orthorhombic AuBi [Cmcm] / BEEF-vdW / lowest optical phonon at the zone centre (negative if imaginary) 38.31 cm⁻¹
rhombohedral Cd6Se3Te4Zn [R3m] / PBEsol / shear modulus (Hill average) 15.53 GPa / Young's modulus (Hill average) 41.88 GPa / elastic constant C11 70.60 GPa / elastic constant C12 34.80 GPa / elastic constant C13 31.75 GPa
orthorhombic Hg3MgS2Se2 [Fmm2] / LDA / volume 26 Å³/atom
WMoTiC3 [P-6] / PET-OMat-S (machine-learned potential) / volume 10 Å³/atom